DFT results

Compound; Space group; Case; Theory; Result
SmAl2Ge2; P-3m1; -; the free ion's multiplets; 300 K effective moment of the f-block ion in the free-ion limit 1.6 μ_B
intermetallic Au2MnSn; Fm-3m, No. 225; -; PBE; "density 12.41 g/cm3; decomposition energy ΔE_d (compound minus competing phases) 117 meV/atom; atomization energy per atom 3.30 eV per atom; DOS at E_F 0.30 per eV per atom"
intermetallic V3Re2Os2Al; R-3m, No. 166; -; r2SCAN; magnetic moment 0.00 Bohr magnetons per atom
Ta5Nb5B7C3; Amm2; -; PBE; "density 10.68 g/cm3; decomposition energy ΔE_d (compound minus competing phases) 43 meV/atom; atomization energy per atom 7.86 eV per atom; DOS at E_F 0.35 per eV per atom"
MnFe2As3 (manganese iron arsenide); P63/mcm, No. 193; double counting: fixed, kelvin: 600; PBEsol+DMFT at 600 K with a fixed double counting, paramagnetic; "PM-state E_gap (DMFT) 0.0 eV; largest long-lived local moment of the paramagnet along a single axis from dynamical mean-field theory 2.8 μ_B; largest equal-time local moment along one axis in DMFT 3.14 μ_B"
FeSc2CrN4; C2; -; HSE06+D3; heat of formation -1.35 eV per atom
Cs2CoCrS4 (cesium cobalt chromium sulfide); C2/m, No. 12; double counting: fixed, kelvin: 600; PBEsol+DMFT at 600 K with a fixed double counting, paramagnetic; "mass renormalisation factor within DMFT 2.2; Sommerfeld coefficient γ per formula unit from DMFT 77.0 mJ/(mol K²); largest long-lived local moment of the paramagnet along a single axis from dynamical mean-field theory 1.2 μ_B; largest equal-time local moment along one axis in DMFT 2.04 μ_B"
LiLuIrSb; F-43m; -; PBE; mean atomic volume 17.9 A^3/atom
CaOs4B4; P42/n; -; PBE; "rigidity modulus 84 GPa; modulus of elasticity 226 GPa"
intermetallic K3Sc2Bi3; Pmmn, No. 59; -; r2SCAN; mean atomic volume 38.1 A^3/atom
Hf5Si3 (hafnium silicide); P63/mcm, No. 193; -; r2SCAN; magnetic moment 0.00 Bohr magnetons per atom
Tl2MnFe2S5 (thallium manganese iron sulfide); Imm2, No. 44; -; r2SCAN; mean atomic volume 22.6 A^3/atom